Computed values

Fe$_{2}$ZrSi$_{2}$(100) in I4/mmm, 7.6 Å film; DFT-PBEsol; theoretical band-gap energy 0.00 eV
ilmenite-type CaSnO$_{3}$, point defect Hf$_{\mathrm{Sn}}$, 1 in 8; DFT-r2SCAN; a 5.509 Å; unit-cell parameter c 15.29 Å; average bond length at the dopant site (6 nearest neighbors) 2.102 Å; relative change in mean atomic volume 0.150 %
Ca$_{2}$BiSb in R3m; PET-OMat-S (machine-learned potential); E$_{f}$ -0.76 eV/atom
SrRh$_{2}$As$_{2}$(101) in I4/mmm, 11.4 Å film; r²SCAN+SOC; WF 4.26 eV
PuPt in Cmcm, neutral point defect Pu$_{\mathrm{Pt}}$, 24-atom cell, Pt-rich; DFT-PBEsol; defect formation energy 3.76 eV
Hf$_{2}$NbGe(110) in P4/mmm, 4.9 Å film; DFT-PBEsol; specific surface energy 1.89 J m⁻²
VSnO$_{2}$(11$\bar{2}$0) in R$\bar{3}$m, 6.1 Å film; DFT-PBEsol (remark: doubtful: the cells may be in different spin or electronic states, so their differences needn't come from the stated change); total magnetic moment per atom 0.18 μB/atom
HfTiN(11$\bar{2}$0) in P3m1, 9.3 Å film; SOGGA; WF 3.18 eV
SrTa$_{4}$O$_{11}$ in P6$_{3}$22; r²SCAN0; theoretical largest gap near E$_{F}$ 6.171 eV; theoretical energy separation between the highest filled and lowest empty states 6.171 eV
Zr$_{4}$PdPt$_{3}$Ge$_{4}$ in Pm; DFT-r2SCAN; mean interatomic distance between platinum and its 12 nearest neighbouring atoms 2.884 Å; mean interatomic distance between palladium and its 12 nearest neighbouring atoms 2.886 Å
BaSrSi in F$\bar{4}$3m, neutral point defect V$_{\mathrm{Si}}$, 24-atom cell; N12; total spin magnetic moment of the cell 2 Bohr magnetons; maximum site-projected spin moment 0.050 Bohr magnetons
Ti2Ge in P31m, Si substituting for Ge (site 1 of 2), 1 in 9; DFT-r2SCAN; a 6.915 Å; unit-cell parameter c 3.517 Å; average bond length at the dopant site (9 nearest neighbors) 2.575 Å; relative change in mean atomic volume -0.399 %
W2S3Te in C2/m; PET-MAD-S 1.6+D3(BJ) (machine-learned potential); min. optical phonon freq. at Γ (imag. as negative) 16.64 cm-1
LaZnAs$_{2}$ in P4/nmm; DFT-HSE06; theoretical band-gap energy 0.00 eV
stibioclaudetite (SbAsO$_{3}$) in P2$_{1}$/c, point defect Pb$_{\mathrm{Sb}}$, 1 in 8; r²SCAN+D3(BJ); theoretical largest gap near E$_{F}$ 3.102 eV; theoretical energy separation between the highest filled and lowest empty states 0.416 eV
Au$_{6}$Cu$_{7}$(10$\bar{1}$1) in R$\bar{3}$m, 8.4 Å film; DFT-PBEsol; average DOS within approximately ±0.2 eV of the Fermi level 0.326 states/eV per atom
C11b Cr$_{2}$Al, point defect Ag$_{\mathrm{Cr}}$, 1 in 18; r²SCAN+rVV10; substitutional energy 1.36 eV
MnCr$_{2}$GeTe$_{6}$ in R3, point defect Co$_{\mathrm{Cr}}$ (site 1 of 2), 1 in 6; DFT-r2SCAN; average DOS within approximately ±0.4 eV of the Fermi level 0.361 states/eV per atom; spin polarization ratio near the Fermi energy 52.10 %; total spin magnetic moment of the cell 25.25 Bohr magnetons; maximum site-projected spin moment 3.720 Bohr magnetons
Ag$_{2}$Al(100) in P4/nmm, 4.3 Å film; r²SCAN+SOC; specific surface energy 1.06 J m⁻²
FrAuSe(100) in Cmcm, 14.6 Å film; DFT-HSE06; ionization potential 4.54 eV
Sn$_{4}$Ge$_{3}$Si$_{5}$ in Pm, point defect Mg$_{\mathrm{Sn}}$ (next to 2 Si and 2 Sn), 1 in 8; DFT-HSE06 (remark: doubtful); substitutional energy 0.76 eV
AgCu$_{2}$Al$_{4}$(100) in I4mm, 4.1 Å film; HSEsol (remark: doubtful: it includes the strain energy of another functional's geometry); specific surface energy 1.25 J m⁻²
TaWSi in Pnma, point defect Mo$_{\mathrm{Ta}}$, 1 in 8; DFT-PBEsol; average DOS within approximately ±0.4 eV of the Fermi level 0.601 states/eV per atom
Mn$_{8}$Co in I4/mmm; MACE-MPA-0 (machine-learned potential) (remark: not the ground state); elastic constant C$_{44}$ 112.3 GPa; ν$_{H}$ 0.279; longitudinal wave speed c$_{L}$ in a polycrystal 5.082 km/s; transverse wave speed c$_{T}$ in a polycrystalline solid 2.812 km/s; elastic-constant Debye temperature T$_{D}$ 418.2 K
Ti$_{4}$SiBi$_{2}$, (101) film, about 9 Å thick (on the ordered crystal's own axes), with Hf for the outermost Ti; DFT-PBEsol; WF 3.70 eV
Sr$_{2}$MgAg in P4/mmm; TM; average DOS within approximately ±0.4 eV of the Fermi level 0.839 states/eV per atom
HfZr$_{4}$Zn in P4/mmm; DFT-HSE06; theoretical band-gap energy 0.00 eV
W$_{2}$O$_{3}$I$_{4}$ in P$\bar{1}$, point defect Se$_{\mathrm{I}}$ (site 3 of 3), 1 in 16; DFT-HSE06 (remark: doubtful: a hybrid seldom loses a moment, so this one has probably kept a false state from its start); theoretical largest gap near E$_{F}$ 0.316 eV; theoretical energy separation between the highest filled and lowest empty states 0.000 eV; total spin magnetic moment of the cell 0.000 Bohr magnetons; maximum site-projected spin moment 0.323 Bohr magnetons
Zr$_{4}$BTe$_{4}$ in C2/m; HSEsol; theoretical band-gap energy 0.00 eV
SnZrBr6 in R-3; PET-OMat-S (machine-learned potential); cell volume per atom 34.5 Å³ per atom
SrCaSb$_{2}$O$_{2}$Se$_{3}$ in Cm; DFT (LDA); cell volume per atom 21.7 Å³ per atom
1T-SiTe$_{2}$, point defect As$_{\mathrm{Te}}$, 1 in 36; r²SCAN+rVV10 (remark: doubtful); average DOS within approximately ±0.4 eV of the Fermi level 0.357 states/eV per atom